DFT results

- monoclinic Ga₃InN₄ (gallium indium nitride) (Cm), (010) slab, 6.6 Å thick layer: HSE06@PBE electron affinity (EA) 4.23 eV